First-principles data

With r²SCAN+rVV10 on rescaled r²SCAN geometries, we obtain for B(i) in VSi2 [P6_222] (P_B2H6 = P_H2 = 1 bar, solid solution only, compounds not considered) (remark: not checked against measurements) a base-10 logarithm of the solid solubility of boron at 100 °C in atoms per matrix atom of -11.3 and a base-10 logarithm of the solid solubility of boron at 400 °C in atoms per matrix atom of -4.3.

With r²SCAN+rVV10 on rescaled r²SCAN geometries, we obtain for B(i) in Ni2Al3 [P-3m1] (B on the Ni site with the host atom pushed off it, p(B2H6) = p(H2) = 1 bar, assuming no compound formation) (remark: not checked against measurements; the lowest interstitial has a host atom off its site, which may take a high barrier to reach; in the undisturbed crystal it would dissolve less, bind to vacancies more strongly and perhaps move faster) a base-10 logarithm of the solid solubility of boron at 100 °C in atoms per matrix atom of -13.7 and a base-10 logarithm of the solid solubility of boron at 400 °C in atoms per matrix atom of -4.8.